DFT results

monoclinic Hf2SSeTe2 (#8)
functional: r2SCAN+D3(BJ)-ATM
density of states within about 0.4 eV of the Fermi level: 0.145 states/eV per atom

Ta3Te4S2, sheet
functional: DFT-PBEsol
density of states within about 0.4 eV of the Fermi level: 0.518 states/eV per atom

rhombohedral Sr5Al9 (#166), neutral Sr-site vacancy (V_Sr) (18-fold site), 28-atom cell
functional: DFT-PBE
density of states within about 0.4 eV of the Fermi level: 0.493 states/eV per atom

WReO6 (P4/mmm), Ta substituting for W, 1 in 4
functional: DFT-r2SCAN
remark: doubtful
density of states within about 0.4 eV of the Fermi level: 0.155 states/eV per atom

trigonal Ga4N3P (#156), neutral Ga-site vacancy (V_Ga) (site 2 of 4), 32-atom cell
functional: DFT-PBE
density of states within about 0.4 eV of the Fermi level: 0.102 states/eV per atom

rhombohedral silver aluminum ditelluride (#166), Bi replacing Te (Bi_Te), 1 in 14
functional: DFT-r2SCAN
density of states within about 0.4 eV of the Fermi level: 0.328 states/eV per atom

orthorhombic AuCuAl4 (#66), neutral Au-site vacancy (V_Au), 36-atom cell
functional: DFT-PBEsol
density of states within about 0.4 eV of the Fermi level: 0.367 states/eV per atom

A15 Nb3Ga
functional: DFT-PBE
density of states within about 0.4 eV of the Fermi level: 1.308 states/eV per atom

monoclinic InGaSb2 (#8)
functional: DFT-PBEsol
density of states within about 0.4 eV of the Fermi level: 0.417 states/eV per atom

Hf2Sn2Se4Te3S, ultrathin sheet
functional: DFT-r2SCAN
density of states within about 0.4 eV of the Fermi level: 0.233 states/eV per atom

B2 cobalt monoaluminide
functional: WC
remark: doubtful
density of states within about 0.4 eV of the Fermi level: 0.436 states/eV per atom

trigonal Nb3Mo3C5N (#157), Bi replacing Nb (Bi_Nb), 11.1% Bi
functional: DFT (LDA)
remark: doubtful: the result may owe much to the strain of another method's geometry
density of states within about 0.4 eV of the Fermi level: 0.453 states/eV per atom

A15 trichromium silicide
functional: DFT (LDA)
density of states within about 0.4 eV of the Fermi level: 0.672 states/eV per atom

tetragonal tin(II) oxide, F replacing O (F_O), 1 in 16
functional: vdW-DF-cx
density of states within about 0.4 eV of the Fermi level: 0.079 states/eV per atom

orthorhombic HfZrTi3N5 (#44)
functional: DFT (LDA)
density of states within about 0.4 eV of the Fermi level: 0.407 states/eV per atom

orthorhombic Sr3HfNb2O9 (#65)
functional: DFT-r2SCAN
density of states within about 0.4 eV of the Fermi level: 0.192 states/eV per atom

filled skutterudite LaRu4P12
functional: BLYP
density of states within about 0.4 eV of the Fermi level: 0.240 states/eV per atom

Li2MgPb (Fm-3m)
functional: DFT-r2SCAN
remark: doubtful
density of states within about 0.4 eV of the Fermi level: 0.194 states/eV per atom

Fe2W2Ni (Cmmm)
functional: DFT-r2SCAN
density of states within about 0.4 eV of the Fermi level: 0.937 states/eV per atom

hexagonal TiNb3C2N2 (#187), neutral C-site vacancy (V_C), 32-atom cell
functional: DFT-r2SCAN
density of states within about 0.4 eV of the Fermi level: 0.440 states/eV per atom

orthorhombic Ta2WMoS8 (#25), neutral S-site vacancy (V_S) (next to 1 Mo and 2 Ta), 24-atom cell
functional: r2SCAN+D3(BJ)
density of states within about 0.4 eV of the Fermi level: 0.327 states/eV per atom

CoNiF4 (Cmmm), Fe substituting for Co, 1 in 4
functional: DFT-PBE
remark: doubtful
density of states within about 0.4 eV of the Fermi level: 0.598 states/eV per atom
spin polarisation near the Fermi level: -40.77 %

rhombohedral PtNiCuAl3 (#160), Fe replacing Ni (Fe_Ni), 1 in 4
functional: r2SCAN+rVV10
density of states within about 0.4 eV of the Fermi level: 0.457 states/eV per atom
spin polarisation near the Fermi level: -11.24 %
net spin moment of the cell: 3.673 μB
largest spin moment on one atom: 3.178 μB

trigonal Ag2Cr3Se5STe (#157)
functional: rev-vdW-DF2
remark: doubtful
density of states within about 0.4 eV of the Fermi level: 0.534 states/eV per atom
spin polarisation near the Fermi level: 57.41 %